Neutral antisite germanium on the silicon sublattice (4-fold site) in ordered Ge1.5Si1.5N4 (space group R-3m) (28-atom simulation cell) was studied in GLLB-SC, where its calculated largest spacing between adjacent energy levels near the Fermi level equals 3.523 eV and its calculated gap between the highest occupied and lowest unoccupied levels equals 3.523 eV.

Within GGA-PBEsol, PbCa2F6(10-10) surface (space group P-3m1) (6.8 Å thick) is found to have an average nearest-neighbor distance of 2.232 Å, a separation of the film's two opposite outermost atomic planes of 5.838 Å and a minimum atomic pair distance r_min of 2.090 Å.

Within DFT-LDA, the (001) surface of CoB (space group Pnma) (5.8 Å film) (remark: doubtful: it includes the strain energy of another functional's geometry) is found to have a surface formation energy of 3.74 J/m2.

Within PW91, C11b NbSi2(001) surface (12.2 Å thick) is found to have a mean density of states in a window of roughly ±0.2 eV centred on EF of 0.366 states/eV per atom.

ordered Al2.5Ga0.5N2As (space group P31m) was studied in PET-OMat-S (machine-learned potential), where its mean atomic volume equals 14.4 Å³/atom.

In substituting for Zn (site 2 of 3) in MgZn3O4 (space group P3m1) (16.7% In) was studied in GGA-PBEsol, where its a-axis lattice constant equals 3.281 Å, its length of lattice vector c equals 10.63 Å, its average nearest-neighbor distance at the 4-coordinate dopant site equals 2.191 Å and its change in cell volume per atom equals 4.531 %.

Neutral antisite arsenic on the phosphorus sublattice (site 2 of 3) in Ga6P5As (space group Pmm2) (24-atom simulation cell, with respect to the elemental phases) was studied in GGA-PBE, where its ΔEf equals 0.21 eV.

Within GGA-PBEsol, gold substituting for zinc in ordered Mg0.6Zn0.4O (space group C2/m) (sublattice concentration 1/6) is found to have an a-axis lattice constant of 9.984 Å, a unit-cell edge length b of 2.991 Å, a length of lattice vector c of 7.417 Å, an average nearest-neighbor distance at the 6-coordinate dopant site of 2.294 Å and a change in cell volume per atom of 2.911 %.

Within GGA-PBE, PtCu5 (space group C2/m) is found to have a calculated band gap of 0.00 eV.

Within PBE0@PBE, a (001) film of SnSe (about 12 Å thick, with S for the outermost Se) is found to have an ionization energy of 4.92 eV.

Within GGA-PBEsol, a neutral indium vacancy in InLiO (space group P4/mmm) (24-atom simulation cell) is found to have a mean outward NN displacement Δr around the defect of 0.266 Å and a max. displacement of host atoms of 0.468 Å.

Within GGA-PBEsol, Tl2ZnGeSe4(100) surface (space group I-42m) (11.9 Å thick) is found to have an E_vac − E_CBM of 4.95 eV.

C38-type MnAlGe(001) surface (17.5 Å thick) was studied in DFT-LDA, where its mean density of states in a window of roughly ±0.2 eV centred on EF equals 0.681 states/eV per atom, its spin polarization P close to the Fermi level equals -40.19 % and its highest spin magnetic moment among all atomic sites equals 1.869 μB.

Within GGA-PBE, a sheet of Sb2Te3 is found to have an ionization energy of 4.92 eV.

Na2TaAsO6 (space group R-3) was studied in GGA-PBE, where its bulk modulus B equals 160 GPa.

α-LiGaO2 (space group R-3m) was studied in GGA-PBE, where its bulk modulus B equals 124 GPa.